r2SCAN+rVV10 on r2SCAN geometries gives the recoil ejection of S from the surface of S-modified Cu(110) (16.7 S nm⁻² added to the bare surface) (0.72 nm² slab at 0 K, outermost S launched along the outward normal, 4 bonds to substrate Cu) (remark: the same calculation in r2SCAN missed its lab check on differences between elements' cohesive energies) a vertical dissociation energy for removing a neutral sulfur atom at fixed geometry of 5.31 eV.
RPBE on r2SCAN geometries gives the recoil ejection of Al(OH) from the surface of rearranged form of amorphous Al2O3 with OH (kick along the outward normal to the group Al(OH) as a whole, which has 3 Al-O bonds to the surface and whose Al lies 1.63 Å below the highest atom, 1.11 nm² cell at 0 K) (remark: not checked against measurements; a learned potential made the glass) a rigid separation energy of neutral Al(OH) from the surface (no atoms relaxed) of 10.05 eV.
PBEsol on r2SCAN geometries gives the recoil ejection of Cl from the surface of H-passivated Si(110) (initially one H per top-layer Si) with HCl added at a coverage of 3.2 nm⁻² (primary knock-on atom Cl in the topmost position, 1 Cl–Si bond to the slab, directed along the normal toward vacuum, 1.25 nm² cell, 0 K) (remark: the same calculation in r2SCAN missed its lab check on differences between elements' cohesive energies) a vertical dissociation energy for removing a neutral chlorine atom at fixed geometry of 4.76 eV.
PBEsol on r2SCAN geometries gives the recoil ejection of H2O from the surface of amorphous HfO2 with 6.7 OH per nm², then modified (added HF: 6.7 per nm²) (1.19 nm² cell at 0 K, H$_{2}$O (no covalent bonds to the surface, H highest) kicked as a whole along the outward normal) (remark: not checked against measurements; a learned potential made the glass) a rigid separation energy of neutral H$_{2}$O from the surface (no atoms relaxed) of 1.13 eV.
HSE06 on r2SCAN geometries predicts that the recoil ejection of ZrF from the surface of fluorinated monoclinic ZrO$_{2}$($\bar{1}$11) at a coverage of 18.0 F nm⁻² (outward normal kick, whole ZrF moiety, anchored by 3 Zr-O and 4 Zr-F bonds, Zr 1.80 Å below the highest atom, 1.33 nm² cell, 0 K) (remark: not checked against measurements) has a rigid separation energy of neutral ZrF from the surface (no atoms relaxed) of 19.88 eV.
PBEsol on r2SCAN geometries predicts that the recoil ejection of AlBr from the surface of Br-modified Al(110) (1.1 Br nm⁻² added to the bare surface) (AlBr with 7 Al-Al bonds to the surface given a translational kick straight out along the normal, its Al starting 2.32 Å under the highest atom, in a 0.90 nm² cell at 0 K) (remark: the same calculation in r2SCAN missed its lab check on differences between elements' cohesive energies) has a rigid separation energy of neutral AlBr from the surface (no atoms relaxed) of 2.54 eV.
HSE06 on r2SCAN geometries predicts that the recoil ejection of SO3 from the surface of monolayer of MoS2, then modified (S replaced by 2 O: 5.7 per nm²) (kick along the outward normal to the group SO3 as a whole with ligands that it shared with its neighbours, which has 1 S-O and 1 O-Mo bonds to the surface and whose S lies 0.71 Å below the highest atom, 1.40 nm² cell at 0 K) (remark: not checked against measurements) has a rigid separation energy of neutral SO$_{3}$ from the surface (no atoms relaxed) of 3.36 eV.
HSE06 on r2SCAN geometries gives the recoil ejection of P from the surface of bare InP(110) (kick 50° from the outward normal at a random open azimuth to the P atom, which has 3 P-In bonds to the surface and lies 0.01 Å below the highest atom, 1.47 nm² cell at 0 K) (remark: not checked against measurements) a vertical dissociation energy for removing a neutral phosphorus atom at fixed geometry of 5.44 eV.
PBEsol on r2SCAN geometries gives the recoil ejection of MoBr from the surface of Br-modified Mo(110) (1.2 Br nm⁻² added to the bare surface) (kick along the outward normal to the group MoBr as a whole with ligands that it shared with its neighbours, which has 10 Mo-Mo and 2 Br-Mo bonds to the surface and whose Mo lies 2.09 Å below the highest atom, 0.84 nm² cell at 0 K) (remark: the same calculation in r2SCAN missed its lab check on differences between elements' cohesive energies) a rigid separation energy of neutral MoBr from the surface (no atoms relaxed) of 9.89 eV.
r²SCAN predicts that the recoil ejection of OH from the surface of hydroxylated wurtzite ZnO(0001), with 5.6 bridging OH per nm² (whole OH group kicked along the outward surface normal, 3 O–Zn bonds to the surface, group's O atom 0.96 Å below the topmost atom, 1.08 nm² cell, 0 K) (remark: not checked against measurements; not converged with the k-mesh) has a rigid separation energy of neutral OH from the surface (no atoms relaxed) of 4.30 eV.
RPBE on r2SCAN geometries predicts that the recoil ejection of O from the surface of adsorbate-free rutile SnO$_{2}$(110) (O on top of the slab, bound to the surface by 2 O-Sn bonds, kicked 50° off the outward normal along a random unobstructed azimuth, 1.29 nm² lateral cell, 0 K) (remark: not checked against measurements; not converged with the k-mesh) has a vertical dissociation energy for removing a neutral oxygen atom at fixed geometry of 4.88 eV.
RPBE on r2SCAN geometries predicts that the recoil ejection of F from the surface of GaN(0001) with three F for every four top Ga atoms (F sitting 0.50 Å below the top atom, 2-fold coordinated to substrate Ga, kicked straight out along the normal, lateral cell area 1.05 nm², 0 K) (remark: not checked against measurements) has a vertical dissociation energy for removing a neutral fluorine atom at fixed geometry of 5.40 eV.
PBEsol on r2SCAN geometries predicts that the recoil ejection of ZnF from the surface of a-InGaZnO$_{4}$, initially bare, with O swapped for 2 F at 7.7 nm⁻² (kick along the outward normal to the group ZnF as a whole with ligands that it shared with its neighbours, which has 1 Zn-O, 3 Zn-F and 1 F-Ga bonds to the surface and whose Zn lies 1.01 Å below the highest atom, 1.16 nm² cell at 0 K) (remark: not checked against measurements; a learned potential made the glass) has a rigid separation energy of neutral ZnF from the surface (no atoms relaxed) of 8.35 eV.
PBEsol on r2SCAN geometries predicts that the recoil ejection of H from the surface of NH$_{2}$/NH-covered β-Si$_{3}$N$_{4}$(0001) (6.0/6.0 per nm²) after addition of HF at 1.3 per nm² (kick along the outward normal to the H atom and not to its ligands, which has 1 H-F bond to the surface or its ligands and lies 1.54 Å below the highest atom, 1.50 nm² cell at 0 K) (remark: not checked against measurements) has a vertical dissociation energy for removing a neutral hydrogen atom at fixed geometry of 5.52 eV.
PBEsol on r2SCAN geometries gives the recoil ejection of Sr from the surface of bare tetragonal SrTiO3(001), TiO2-ended (Sr sitting 1.85 Å below the top atom, 12-fold coordinated to substrate O, kicked straight out along the normal, lateral cell area 1.21 nm², 0 K) (remark: not checked against measurements) a vertical dissociation energy for removing a neutral strontium atom at fixed geometry of 10.16 eV.
PBEsol on r2SCAN geometries predicts that the recoil ejection of Si(OH)2 from the surface of rearranged form of amorphous SiO2 with OH, then modified (added HF: 0.7 per nm²) (kick along the outward normal to the group Si(OH)2 as a whole, which has 2 Si-O bonds to the surface and whose Si lies 2.52 Å below the highest atom, 1.45 nm² cell at 0 K) (remark: not checked against measurements; a learned potential made the glass) has a rigid separation energy of neutral Si(OH)$_{2}$ from the surface (no atoms relaxed) of 11.00 eV.